(110) Ta3W5 surface [P4/mmm], 4.5-Å-thick slab
functional: HISS
calculated bandgap energy: 0.00 eV